DFT results

compound, space group, lab value, method, remark, result
Er2CdS4, Fd-3m, "optical gap = 1.8 eV (spinel, approximate, optical absorption)", DFT-HSE06, 4f levels left out, calculated min. direct gap 2.10 eV
VSbO2F6, P-1, -, DFT-HSE06, -, calculated min. direct gap 4.81 eV; calculated SOC-corrected band gap 4.79 eV; calculated smallest direct gap including spin–orbit coupling (SOC) 4.81 eV
SrI2·2H2O, "C2/c, no. 15", -, DFT-HSE06, -, calculated min. direct gap 4.44 eV; calculated SOC-corrected band gap 4.16 eV; calculated smallest direct gap including spin–orbit coupling (SOC) 4.22 eV
RbK2AsBr6, "R3, no. 146", -, DFT-HSE06, -, calculated min. direct gap 3.99 eV; calculated SOC-corrected band gap 3.84 eV
Cs3Rb2CeF9, "P-3m1, no. 164", -, DFT-HSE06, -, calculated min. direct gap 3.81 eV; calculated SOC-corrected band gap 3.73 eV
CuVO3F, "P-1, no. 2", -, DFT-HSE06, -, calculated min. direct gap 3.65 eV
Ba8CoNb6O24, P-3m1, -, DFT-HSE06, -, calculated min. direct gap 3.63 eV
Ca4TiN4, P-1, -, DFT-HSE06, -, calculated min. direct gap 2.63 eV; calculated SOC-corrected band gap 2.48 eV
La3AlVSe7, "P6_3, no. 173", -, DFT-HSE06, -, calculated min. direct gap 2.56 eV
LiPdF3, "Immm, no. 71", -, DFT-HSE06, -, calculated min. direct gap 2.27 eV; calculated SOC-corrected band gap 1.98 eV
C2HO2Br3, C2/c, -, DFT-HSE06, -, calculated min. direct gap 4.83 eV; calculated SOC-corrected band gap 4.72 eV
Cu3AsSe2S2, "Fmm2, no. 42", -, DFT-HSE06, -, calculated min. direct gap 0.28 eV; calculated SOC-corrected band gap 0.09 eV; calculated smallest direct gap including spin–orbit coupling (SOC) 0.26 eV